Crystal, Symmetry, Method, Energy of mixing from In2SeS and Ga2SeS in the P-6m2 structure [meV/atom]
InGaSeS, P3m1, DFT (LDA), 29.16